When Al2Se3S2 (space group Cm) is calculated with DFT-HSE06, the ⟨d⟩ from the Al site to its 4 NNs is 2.341 Å.